Simulation summary

According to r2SCAN+rVV10, trigonal magnesium cadmium phosphide (MgCd₂P₂) [P3̄m1] has a density of 5.08 g/cm³ and a cohesive energy of 2.62 eV/atom.
According to r2SCANh, tetragonal tantalum tungsten silicide (TaWSi₄) [P4/mmm] has a density of 9.54 g/cm³ and an energy above competing phases of 45 meV/atom.
At the r2SCAN meta-GGA level, hexagonal tantalum tungsten carbide (Ta₂WC₃) [P6₃/mmc] shows a density of 14.89 g/cm³, an energy above competing phases of 106 meV/atom, a cohesive energy of 8.20 eV/atom and a states at Fermi level of 0.24 per eV per atom.
At the r2SCAN meta-GGA level, Cs4HgGa2GeTe8 [Cc] shows a density of 4.92 g/cm³, an energy above competing phases of 12 meV/atom and a cohesive energy of 2.71 eV/atom.
At the r2SCAN meta-GGA level, tetragonal titanium vanadium nitride (Ti₄VN₅) [I4/m] shows a density of 5.52 g/cm³, an energy above competing phases of 7 meV/atom, a cohesive energy of 6.55 eV/atom and a states at Fermi level of 0.27 per eV per atom.
According to r2SCAN meta-GGA, tetragonal neodymium thorium boride (Nd₇ThB₄₈) [I4/mmm] has a density of 5.20 g/cm³, an energy above competing phases of 3 meV/atom and a states at Fermi level of 0.11 per eV per atom.
At the r2SCAN meta-GGA level, monoclinic La₂YWO₃N₃ [P2₁] shows a density of 7.47 g/cm³, an energy above competing phases of 70 meV/atom and a cohesive energy of 6.71 eV/atom.
At the r2SCAN meta-GGA level, orthorhombic GaAl₆ intermetallic [Pbcm] shows a density of 3.20 g/cm³, an energy above competing phases of 130 meV/atom, a cohesive energy of 3.35 eV/atom and a states at Fermi level of 0.36 per eV per atom.
According to r2SCAN meta-GGA, orthorhombic tungsten germanide (WGe₂) [Pnma] (spin polarization neglected) has a density of 11.58 g/cm³, a cohesive energy of 5.17 eV/atom and a states at Fermi level of 0.111 per eV per atom. In experiments on WGe2 (MoSi2 type, I4/mmm), the density is 12.1 g/cm³ (X-ray density, Ge-rich limit of homogeneity range, X-ray powder diffraction).
According to r2SCAN meta-GGA, Ca3YO4 [P-31m] has a density of 3.59 g/cm³, an energy above competing phases of 127 meV/atom and a cohesive energy of 5.81 eV/atom.
According to r2SCAN meta-GGA, monoclinic titanium tantalum carbide (Ti₇Ta₅C₉) [Cm] has a density of 9.12 g/cm³, an energy above competing phases of 15 meV/atom, a cohesive energy of 7.61 eV/atom and a states at Fermi level of 0.137 per eV per atom.
According to r2SCAN meta-GGA, rhombohedral Ba₂Sr₂NiCrOs₂O₁₂ [R3̄m] has a density of 7.59 g/cm³, an energy above competing phases of 5 meV/atom, a cohesive energy of 5.55 eV/atom and a states at Fermi level of 0.29 per eV per atom.
According to r2SCAN+rVV10, Rb4O [I4/mmm] has a density of 2.23 g/cm³, an energy above competing phases of 45 meV/atom, a cohesive energy of 1.87 eV/atom and a states at Fermi level of 0.47 per eV per atom.
At the r2SCAN+U level, rhombohedral tungsten oxide (W₂O₃) [R3̄c] shows a density of 11.84 g/cm³.
At the r2SCAN meta-GGA level, rhombohedral lithium boride (LiB) [R3̄m] shows a density of 1.28 g/cm³, an energy above competing phases of 32 meV/atom and a states at Fermi level of 0.16 per eV per atom.
According to r2SCAN meta-GGA, tetragonal lithium copper aluminum silicide (Li₂CuAlSi₂) [P4̄m2] has a density of 2.78 g/cm³, an energy above competing phases of 175 meV/atom, a cohesive energy of 3.39 eV/atom and a states at Fermi level of 0.31 per eV per atom.
According to r2SCAN meta-GGA, trigonal Cs₃Sc(PO₄)₂ [P3̄m1] has a density of 4.53 g/cm³, an energy above competing phases of 21 meV/atom and a cohesive energy of 5.28 eV/atom.
According to r2SCAN+rVV10, Li2Ga3AlAs2Te4 [Cm] has a density of 4.70 g/cm³, an energy above competing phases of 36 meV/atom and a cohesive energy of 3.31 eV/atom.
At the r2SCAN+rVV10 level, rhombohedral As₃N [R3̄m] shows a density of 5.14 g/cm³, an energy above competing phases of 357 meV/atom, a cohesive energy of 3.15 eV/atom and a states at Fermi level of 0.21 per eV per atom.
At the r2SCAN meta-GGA level, trigonal MgTi₄B₄N₃ [P3̄m1] shows a density of 4.56 g/cm³, an energy above competing phases of 86 meV/atom, a cohesive energy of 6.28 eV/atom and a states at Fermi level of 0.30 per eV per atom.
At the revTPSS level, orthorhombic barium osmium silicide (BaOs₂Si₂) [Fddd] shows a density of 9.48 g/cm³ and a states at Fermi level of 0.27 per eV per atom.
At the r2SCAN meta-GGA level, monoclinic gadolinium aluminum niobium oxide (GdAlNb₂O₆) [C2] shows a density of 6.23 g/cm³, an energy above competing phases of 38 meV/atom and a cohesive energy of 6.84 eV/atom.
According to r2SCAN meta-GGA, rhombohedral Eu₂Ag₆Zn₃In₈ intermetallic [R3̄m] has a density of 8.55 g/cm³, an energy above competing phases of 48 meV/atom, a cohesive energy of 2.60 eV/atom and a states at Fermi level of 0.27 per eV per atom.
According to r2SCAN meta-GGA, tetragonal NiZnAl₄ intermetallic [P4/nbm] has a density of 4.40 g/cm³, an energy above competing phases of 44 meV/atom, a cohesive energy of 3.65 eV/atom and a states at Fermi level of 0.36 per eV per atom.